Simulation summary

When Ba on the Sr site in Sr2CaAl9 in R-3m (1/8 substitution) is calculated with r2SCAN, the density of states within about 0.4 eV of the Fermi level is 0.375 states/eV per atom.

When Fe on the Co site in NbRhCo4 in F-43m (1/16 substitution) is calculated with r2SCAN, the density of states within about 0.4 eV of the Fermi level is 0.939 states/eV per atom, the spin polarisation near the Fermi level is -56.32 %, the net spin moment of the cell is 29.37 μB and the largest spin moment on one atom is 2.865 μB.

We ran r2SCAN on PdAuAg4 in C2/m and found that its density of states within about 0.4 eV of the Fermi level is 0.270 states/eV per atom.

When Lu substituting for Pd (site 1 of 2) in TiAl3-type Pd3In in I4/mmm (16.7% Lu) is calculated with SCAN, the density of states within about 0.4 eV of the Fermi level is 0.399 states/eV per atom.

When Pt substituting for Ru (4-fold site) in Y3Ru3Ga8 in C2/m (1 in 6) is calculated with HSE06, the density of states within about 0.4 eV of the Fermi level is 0.371 states/eV per atom.

We ran TM on Ti4N2PSb in P-6m2 and found that its density of states within about 0.4 eV of the Fermi level is 0.544 states/eV per atom.

We ran PBEsol on a neutral Pd monovacancy in Sc2PtPd in P4/mmm (32-atom supercell) and found that its density of states within about 0.4 eV of the Fermi level is 0.701 states/eV per atom.

When neutral antisite Al on the Ta sublattice in TaAl7 in Fm-3m (64-atom supercell) is calculated with WC, the density of states within about 0.4 eV of the Fermi level is 0.556 states/eV per atom.

When Y3NiZn2Al3 in P-62m is calculated with LDA, the density of states within about 0.4 eV of the Fermi level is 0.671 states/eV per atom.

When Ca2IrRhGa in C2 is calculated with HSE06, the density of states within about 0.4 eV of the Fermi level is 0.308 states/eV per atom.

When Ca8PN4 in F-43m is calculated with r2SCAN, the density of states within about 0.4 eV of the Fermi level is 0.197 states/eV per atom.

When YScZn6 in P4/mmm is calculated with HISS, the density of states within about 0.4 eV of the Fermi level is 0.245 states/eV per atom.

We ran MGGAC on ZrNi3Ge2 in P63/mmc and found that its density of states within about 0.4 eV of the Fermi level is 0.610 states/eV per atom.

When ZrCuSn in P-6m2 is calculated with SOGGA, the density of states within about 0.4 eV of the Fermi level is 0.456 states/eV per atom.

When a neutral Ir monovacancy in CaIr2In7 in I4/mmm (30-atom supercell) is calculated with vdW-DF3-opt2, the density of states within about 0.4 eV of the Fermi level is 0.477 states/eV per atom.

We ran PBEsol on vanadium on the Mo site in MoCuAl4 in P4/mmm (1/4 substitution) and found that its density of states within about 0.4 eV of the Fermi level is 0.530 states/eV per atom, its spin polarisation near the Fermi level is 1.59 % and its largest spin moment on one atom is 0.371 μB.